- LaAg₂MnCl₈ [P1̄]: r2SCAN+U+rVV10 electron effective mass me* at 5° to [110] 2.0 mₑ, electron effective mass me* at 8° to [11̄0] 27 mₑ